DFT results

DyPt2Be3 (P6/mmm) was studied in linear response in r²SCAN, where its dimensionless e-ph coupling constant equals 0.59.

cubic Pt1 Sn1 Zr1 (F-43m) was studied in DFT (r2SCAN), where its crystallographic density D$_{x}$ equals 10.14 g/cm³, its energy relative to competing phases equals 815 meV per atom and its cohesive energy per atom equals 5.22 eV atom⁻¹.

MgCu2-type BaPt$_{2}$ was studied in DFT-PBEsol, where its electron-phonon resistivity at 300 K equals 26.0 μΩ cm.

orthorhombic In2 Te4 Yb1 (Cccm) was studied in r²SCAN+rVV10, where its crystallographic density D$_{x}$ equals 6.53 g/cm³, its cohesive energy per atom equals 3.29 eV atom⁻¹ and its density of states at the Fermi level equals 0.54 per eV per atom. Measurements on In2 Te4 Yb1 (hexagonal) find a density of 6.6 g/cm³ (directly measured density).

Within PBE, for the best-conducting or the mean polarisation, hexagonal Al3 Ca1 Pd2 (P6/mmm) (wavelength: 633, thickness: 10) is found to have a lowest plasmon energy ħω_p (highest-conductivity or averaged polarization) of 14.91 eV.

Within r²SCAN, from the Fermi surface, cubic Ni1 Sc1 (Pm-3m) is found to have a direction-averaged plasma frequency of 6.58 eV.

Ca4F7 (Immm) was studied in G0W0 from r²SCAN, where its calculated direct–fundamental quasiparticle gap difference (G₀W₀, electron–hole interaction neglected) equals 0.00 eV.

Within HSE06+D3, trigonal C1 Cl1 Y1 Zn1 (P-3m1) is found to have an E$_{f}$ of -1.00 eV atom⁻¹.